First-principles data

Ag2AlGaTe4 [I-4], neutral Ag vacancy (site 2 of 2), relative to the pure elements, supercell of 32 atoms; PET-OMat-S (machine-learned potential); energy of formation 0.41 eV
Ag [Fm-3m], neutral vacancy, relative to the pure elements, supercell of 27 atoms; SCC-DFTB (tight binding); energy of formation 1.35 eV [experimental value: Ag (Fm-3m): vacancy formation energy 1.09 eV (length and x-ray expansion)]
F6K2Ti [P-3], neutral interstitial Ti, relative to the pure elements, supercell of 27 atoms; PBEsol (remark: doubtful: it includes the strain energy of another functional's geometry); energy of formation 0.91 eV
S2Zr [P-3m1], neutral interstitial Cu, S-rich chemical potentials, 27 atoms per supercell, biaxial ε_∥ = -4.5% in (0001); LDA (remark: doubtful: it includes the strain energy of another functional's geometry); energy of formation -0.55 eV
CsCl-type AlIr, neutral Ir-on-Al antisite, supercell of 32 atoms, under aluminum-rich conditions; PBE (remark: doubtful: it includes the strain energy of another functional's geometry); energy of formation 5.65 eV
MnSe [R-3m], neutral Mn-on-Se antisite, supercell of 28 atoms, under selenium-rich conditions; LDA (remark: doubtful: it includes the strain energy of another functional's geometry); energy of formation 3.80 eV
InSb2ScTe6, neutral Te vacancy (site 6 of 6) in a sheet, relative to the pure elements, supercell of 20 atoms; PBEsol; energy of formation 1.20 eV
OZr3 [R-3c], neutral Zr vacancy, supercell of 32 atoms, under oxygen-rich conditions; PBE; energy of formation 0.93 eV
Hf3O8Zr [I-42m], neutral Hf vacancy (site 2 of 2), relative to the pure elements, supercell of 24 atoms; PBE; energy of formation 16.01 eV
GeMg2O4 [Fd-3m], neutral O vacancy, relative to the pure elements, supercell of 28 atoms; PBEsol; energy of formation 4.62 eV
In2GaSb3 [P3m1], neutral Ga-on-In antisite (site 1 of 2), 24-atom cell, from the pure elements; PET-OMat-S (machine-learned potential); energy of formation -0.03 eV
Al6Cu [C2/m], neutral interstitial O, supercell of 28 atoms, under copper-rich conditions; PBE; energy of formation -3.38 eV
Heusler InMnNi2, neutral Ni-on-Mn antisite, relative to the pure elements, supercell of 32 atoms; PBE; energy of formation 0.33 eV
CuO3Sr2 [Immm], neutral Sr vacancy, relative to the pure elements, supercell of 30 atoms; r2SCAN (remark: doubtful: it includes the strain energy of another functional's geometry); energy of formation 6.26 eV
WTaS2Se2 [P-6m2], neutral Li interstitial, 24-atom cell, from the pure elements; PBE+D3(BJ); energy of formation -1.53 eV
B2 AlRu, neutral Al-on-Ru antisite, supercell of 32 atoms, under aluminum-rich conditions; PBEsol; energy of formation -1.01 eV
Hf3Se6Te2Zr [Pm], neutral Se vacancy (site 2 of 6), relative to the pure elements, supercell of 24 atoms; MACE-MPA-0+D3(BJ) (machine-learned potential); energy of formation 3.17 eV
O3SnZn [R32], neutral O vacancy (site 2 of 2), relative to the pure elements, supercell of 40 atoms; SevenNet-0 (machine-learned potential); energy of formation 3.60 eV
maldonite (Au2Bi), neutral Bi vacancy, supercell of 24 atoms, under bismuth-rich conditions; PBEsol (remark: doubtful); energy of formation 1.17 eV
AlGaP2 [R3m], neutral interstitial Li, relative to the pure elements, supercell of 32 atoms; PBEsol; energy of formation 0.32 eV
hexagonal close-packed Pd, neutral interstitial H, relative to the pure elements, supercell of 36 atoms; PBEsol; energy of formation -0.32 eV
tetragonal WSi2 [I4/mmm], neutral W vacancy, 27-atom cell, Si-rich; PBE (remark: doubtful: it includes the strain energy of another functional's geometry); energy of formation 2.20 eV
C2SiTi [P3m1], neutral interstitial O, relative to the pure elements, supercell of 36 atoms; r2SCAN (remark: doubtful: it includes the strain energy of another functional's geometry); energy of formation -1.56 eV
Ga5As4Sb [Cm], neutral As-on-Ga antisite (site 5 of 5), 30-atom cell, from the pure elements; PBE (remark: doubtful: it includes the strain energy of another functional's geometry); energy of formation 1.65 eV
MoP [P3m1], neutral Mo vacancy, P-rich chemical potentials, 36 atoms per supercell, biaxial ε_∥ = +2.4% in (0001); MACE-MPA-0 (machine-learned potential); energy of formation 0.91 eV
Ge2HfO8Zr [I-4], neutral Ge vacancy (site 2 of 2), relative to the pure elements, supercell of 24 atoms; PBE; energy of formation 11.42 eV
Al2InN4Sc [P2/m], neutral In-on-Al antisite (site 1 of 2), relative to the pure elements, supercell of 32 atoms; PBE (remark: doubtful: it includes the strain energy of another functional's geometry); energy of formation 4.05 eV
Al2AsP [P3m1], neutral P vacancy, relative to the pure elements, supercell of 36 atoms; PBEsol; energy of formation 3.89 eV
Cu3Ga [P63/mmc], neutral Cu-on-Ga antisite, supercell of 24 atoms, under gallium-rich conditions; r2SCAN (remark: doubtful: it includes the strain energy of another functional's geometry); energy of formation 0.80 eV
Ti2TaNbSi8 [Cm], neutral Si vacancy (site 5 of 6), 24-atom cell, from the pure elements; PBEsol; energy of formation 0.02 eV
AlCu3 [Pmmm], neutral Cu vacancy (next to 4 Al and 8 Cu), supercell of 32 atoms, under aluminum-rich conditions; MACE-MPA-0 (machine-learned potential); energy of formation 0.73 eV
beta-O7Si2Y2, neutral interstitial Y, relative to the pure elements, supercell of 33 atoms; revPBE (remark: doubtful: it includes the strain energy of another functional's geometry); energy of formation 4.25 eV